{"compound": "monoclinic arsenic selenide", "space_group": "P21/c, #14", "system": "bismuth-on-selenium substitution (site 2 of 3), 1 in 24", "method": "rVV10", "substitution energy [eV]": 1.1}
{"compound": "cubic NbV2", "space_group": "Fd-3m, #227", "system": "molybdenum-on-niobium substitution, 1 in 8", "method": "r2SCAN", "substitution energy [eV]": 0.0}
{"compound": "cubic Ca6Sn2NS", "space_group": "Fm-3m, #225", "system": "aluminum-on-tin substitution, 1 in 8", "method": "MS-B86bl", "remark": "doubtful: it includes the strain energy of another functional's geometry", "substitution energy [eV]": 1.8}
{"compound": "tetragonal STO", "space_group": "I4/mcm, #140", "system": "cerium-on-strontium substitution, 1 in 8", "method": "SevenNet-l3i5 (machine-learned potential)", "substitution energy [eV]": -0.5}
{"compound": "rhombohedral PtTe", "space_group": "R-3m, #166", "system": "chromium-on-platinum substitution, 1 in 14", "method": "optB88-vdW", "remark": "doubtful: it includes the strain energy of another functional's geometry", "substitution energy [eV]": 0.6}
{"compound": "trigonal WMoCu2Al8", "space_group": "P312, #149", "system": "indium-on-aluminum substitution (next to 6 Al, 3 Cu and 3 W), 1 in 24", "method": "r2SCAN+SOC", "substitution energy [eV]": 1.0}
{"compound": "tetragonal Be2Nb3", "space_group": "P4/mbm, #127", "system": "manganese-on-niobium substitution (12-fold site), 1 in 18", "method": "r2SCAN", "substitution energy [eV]": 0.6}
{"compound": "tetragonal RhCo3Al4", "space_group": "P4/mmm, #123", "system": "ruthenium-on-rhodium substitution, 1 in 4", "method": "SevenNet-0 (machine-learned potential)", "substitution energy [eV]": 0.7}
{"compound": "hexagonal Nb2CrFe3", "space_group": "P63/mmc, #194", "system": "hafnium-on-niobium substitution, 1 in 12", "method": "SevenNet-0 (machine-learned potential)", "substitution energy [eV]": -0.5}
{"compound": "trigonal IrGe4", "space_group": "P3121, #152", "system": "beryllium-on-iridium substitution, 1 in 6", "method": "SevenNet-l3i5 (machine-learned potential)", "substitution energy [eV]": 2.1}
{"compound": "β-CuCNS", "space_group": "P63mc, #186", "system": "rhenium-on-copper substitution, 1 in 8", "method": "PBEsol", "substitution energy [eV]": 3.9}
{"compound": "rhombohedral InGa4NAs4", "space_group": "R3m, #160", "system": "aluminum-on-gallium substitution (site 1 of 4), 1 in 16", "method": "vdW-DF3-opt1", "substitution energy [eV]": -0.4}
{"compound": "orthorhombic GaB4P5", "space_group": "Imm2, #44", "system": "germanium-on-boron substitution (site 1 of 2), 1 in 12", "method": "HSE06", "substitution energy [eV]": 2.3}
{"compound": "Th3P4-type Th3Sb4", "system": "tellurium-on-antimony substitution, 1 in 16", "method": "PBEsol", "remark": "doubtful", "substitution energy [eV]": -0.5}
{"compound": "La2Zn3GaGe4", "space_group": "C222", "system": "Ba substituting for La, 1 in 6", "method": "PBEsol", "substitution energy [eV]": 0.1}
{"compound": "tetragonal Pt2Ag", "space_group": "I4/mmm, #139", "system": "palladium-on-platinum substitution, 1 in 18", "method": "PBEsol", "substitution energy [eV]": -0.1}
{"compound": "monoclinic Ga3AlN3As", "space_group": "Cm, #8", "system": "indium-on-aluminum substitution (site 1 of 2), 1 in 4", "method": "PET-OMat-S (machine-learned potential)", "substitution energy [eV]": 2.3}
{"compound": "orthorhombic Pt4NiCu11", "space_group": "Fmmm, #69", "system": "magnesium-on-copper substitution (site 5 of 5), 1 in 22", "method": "PBEsol", "substitution energy [eV]": -0.9}
{"compound": "orthorhombic lead(II,IV) oxide", "space_group": "Pbam, #55", "system": "phosphorus-on-oxygen substitution (3-fold site), 1 in 16", "method": "LDA", "remark": "doubtful: it includes the strain energy of another functional's geometry", "substitution energy [eV]": 4.3}
{"compound": "monoclinic sodium thiocarbonate", "space_group": "C2/c, #15", "system": "zinc-on-sodium substitution, 1 in 12", "method": "r2SCAN", "substitution energy [eV]": 2.0}
{"compound": "tetragonal ThFe2Ge2", "space_group": "I4/mmm, #139", "system": "indium-on-germanium substitution, 1 in 10", "method": "HSE06", "substitution energy [eV]": 2.1}
{"compound": "trigonal HfSnS2Se2", "space_group": "P3m1, #156", "system": "bromine-on-selenium substitution (site 2 of 4), 1 in 16", "method": "SG4", "remark": "doubtful: it includes the strain energy of another functional's geometry", "substitution energy [eV]": -0.4}
{"compound": "tetragonal V4Co5Sb5", "space_group": "I-4, #82", "system": "hafnium-on-vanadium substitution, 1 in 8", "method": "HSE06", "substitution energy [eV]": -0.1}
{"compound": "tetragonal KHBr2", "space_group": "I4/mcm, #140", "system": "selenium-on-bromine substitution, 1 in 16", "method": "optB86b-vdW", "remark": "doubtful: it includes the strain energy of another functional's geometry", "substitution energy [eV]": 2.6}